Compound	Space group	Theory	Volume [A^3/atom]
cubic Ni2ZnAl	Fm-3m	r2SCAN meta-GGA	11.7
hexagonal zirconium(IV) sulfide	P63mc	DFT (PBE)	27.0
rhombohedral Co4Se3S5	R3	r2SCAN+rVV10	15.0
triclinic CuMn(PO4)2	P-1	r2SCAN meta-GGA	10.8
hexagonal LiMgSn	P-6m2	DFT (PBE)	21.5
tetragonal MnRhPd	I4mm	r2SCAN meta-GGA	14.2
triclinic Mn2FeF6	P-1	r2SCAN+U	12.8
orthorhombic CsLaHgTe3	Cmcm	r2SCAN meta-GGA	40.6